Simulation summary

RPBE on r²SCAN+rVV10 geometries predicts that one cesium atom on free-standing graphene with a six-atom hole (one ring) whose 6 rim atoms are replaced by oxygen (remark: the same calculation in r2SCAN+rVV10 missed its lab check) has an E_b at the lowest-energy site, relative to the free atom (positive = bound) of 1.50 eV, a ΔE_TS for atom permeation, referenced to the gas-phase atom of -0.94 eV, a ΔE at the most stable site, relative to an adatom on the defect-free sheet of -0.40 eV and an energy relative to an adatom on the pristine sheet at the transition state for passing through of 0.15 eV. rev-vdW-DF2 on r²SCAN+rVV10 geometries predicts that single Mo atom on freestanding graphene containing a C monovacancy at 2% biaxial tension (remark: the same calculation in r2SCAN+rVV10 missed its lab check) has an E_b at the lowest-energy site, relative to the free atom (positive = bound) of 8.17 eV, a ΔE_TS for atom permeation, referenced to the gas-phase atom of -4.48 eV, a ΔE at the most stable site, relative to an adatom on the defect-free sheet of -7.73 eV and an energy relative to an adatom on the pristine sheet at the transition state for passing through of -4.03 eV.